Simulation summary

Formula  Symmetry  Case  lab value  Method  Remark  Result
B4P3Sb  P3m1  +0.5% uniaxial strain along [1-100]  -  DFT-r2SCAN  -  volume per atom 13.3 Å³/atom
BeZnSe2  P-4m2  +1% uniaxial strain along [001]  -  DFT-r2SCAN  -  volume per atom 20.0 Å³/atom
Fe2AlB2  Cmmm  -  -  MACE-MPA-0 (machine-learned potential)  without LO-TO splitting  highest-frequency Γ mode without LO–TO splitting 880 cm-1
AgCuAl2O4  P-6m2  -  -  PBEsol+D3(BJ)  -  theoretical Eg^dir 1.932 eV
Pd2Au  Immm  -  -  r2SCAN+SOC  -  volume per atom 15.7 Å³/atom
SrGa2S4  I422  -  -  rev-vdW-DF2  -  CBM effective mass 0.41 m_e
Ba3Mg2As4  C2/m  at 6 GPa  -  DFT-r2SCAN  -  lattice parameter along the a axis 16.59 Å; cell parameter along the b axis 4.437 Å; c lattice constant 7.028 Å; density 5.270 g/cm3; nearest-neighbor distance averaged over all atoms 2.776 Å; shortest Ba–neighbor distance in the first coordination shell 3.194 Å
YGa2  P63/mmc  on the lattice of CaGa2  unstrained YGa2 (C32, P6/mmm): band gap 0 eV (a metal, no gap)  DFT-PBEsol  -  theoretical energy gap 0.00 eV
Ba3SrO3  R3m  -  -  DFT-PBEsol  -  volume per atom 29.3 Å³/atom
NaMgAsO4  I-4  at 20 GPa  -  r2SCAN+D3(BJ)-ATM  without LO-TO splitting  highest-frequency Γ mode without LO–TO splitting 901 cm-1
CaMg5As4  P-3m1  -  -  PET-MAD-S 1.6 (machine-learned potential)  -  volume per atom 22.2 Å³/atom
IrRh  P-6m2  -  -  MACE-MPA-0 (machine-learned potential)  -  lowest zone-centre optic mode frequency (negative when imaginary) 120.8 cm-1
HfAlSe  P4/nmm  on the lattice of HfGaSe  -  DFT-r2SCAN  -  near-Fermi-level density of states (DOS, window half-width ≈ 0.2 eV) 0.394 states/eV per atom; Drude plasma energy ħω_p averaged over directions 4.474 eV; in-plane Drude plasma frequency 5.369 eV; unscreened plasma frequency along c 1.547 eV; direction-averaged resistivity scaling figure of merit (ρ0λ) 17.93 10⁻¹⁶ Ω m²; basal-plane ρλ 13.21 10⁻¹⁶ Ω m²
CrB-type ScSi  Cmcm  -  -  TPSS  -  near-Fermi-level density of states (DOS, window half-width ≈ 0.2 eV) 0.522 states/eV per atom; average band velocity magnitude at EF 4.319 10⁵ m/s
Sc3YAl8  P3m1  -  -  DFT-PBEsol  -  volume per atom 18.3 Å³/atom
CoTe5  P2/m  at 2 GPa  -  DFT-HSE06  -  near-Fermi-level density of states (DOS, window half-width ≈ 0.2 eV) 0.484 states/eV per atom